Computed values

## Rh<sub>3</sub>Pt<sub>5</sub> in P4/mmm, #123
r2SCAN+SOC results
magnetocrystalline anisotropy constant: 1.30 MJ/m³
magnetocrystalline anisotropy energy: 0.32 meV per magnetic atom
μ₀H_a: 15 T
magnetic hardness parameter √(K/(μ₀M_s²)): 5.99
theoretical (BH)_max: 9 kJ/m³

## Fe5Ni7 in C2/m
r2SCAN+SOC results
magnetocrystalline anisotropy constant: 0.25 MJ/m³
magnetocrystalline anisotropy energy: 0.017 meV per magnetic atom
μ₀H_a: 0.37 T
magnetic hardness parameter √(K/(μ₀M_s²)): 0.33
theoretical (BH)_max: 385 kJ/m³